GeSi10C (P3m1), +0.75% biaxial strain in the (11-20) plane; r2SCAN; strain-induced change in total energy 1.298 meV/atom; half-trace of the in-plane stress tensor (compression negative) 1.565 GPa
LaCo2As2 (Fmmm); r2SCAN-L; density of states within about 0.4 eV of the Fermi energy 0.585 states/eV per atom; degree of spin polarisation around EF 1.71 %; maximum spin magnetic moment on a single atom 0.872 μ_B